| Crystal | Space group | Functional | Result |
|---|---|---|---|
| AuIr$_4$La$_2$Ge$_3$ | P$\bar{4}$m2 | r2SCAN | d$_{NN}$(Ir–Ge) 2.43 angstrom; d$_{NN}$(Ir–Au) 2.64 angstrom; d$_{NN}$(La–Ir) 3.19 angstrom |
| AlCa | Cmcm | r2SCAN | Al–Al nearest-neighbor distance 2.72 angstrom; d$_{NN}$(Ca–Al) 3.22 angstrom |
| VTlHCl$_6$ | P1 | r²SCAN+U+rVV10 | d$_{NN}$(H–Cl) 1.32 angstrom; d$_{NN}$(V–Cl) 2.17 angstrom; d$_{NN}$(Tl–Cl) 3.10 angstrom |
| C$_7$H$_5$F$_2$NO$_2$ | P2$_1$2$_1$2$_1$ | r²SCAN+rVV10 | d$_{NN}$(H–O) 1.00 angstrom; d$_{NN}$(H–N) 1.02 angstrom; d$_{NN}$(C–H) 1.08 angstrom; d$_{NN}$(C–O) 1.25 angstrom; d$_{NN}$(C–F) 1.34 angstrom; C–C nearest-neighbor distance 1.38 angstrom |